Calculated properties

Crystal & Space group & Functional & Theoretical least direct gap [eV] \\
\hline
Ca$_5$V$_3$O$_{13}$ & P6$_3$/m & HSE06 & 3.45 \\